Calculated properties

| crystal | system | method | remark | E(+2/+1) − Ev, orthorhombic HfO₂ [eV] | E(+1/0) − Ev, orthorhombic HfO₂ [eV] | E(0/-2) − Ev, orthorhombic HfO₂ [eV] |
|---|---|---|---|---|---|---|
| O vacancy close to the o-HfO₂(100)/a-SiO₂ heterointerface | interface 2, 1.8 Å deep in orthorhombic HfO₂, Hf coordination 3 | r2SCAN | one site in one model; not converged with the cell's size; the same calculation in HSE06 missed its lab check | 3.16 | 3.29 | 4.26 |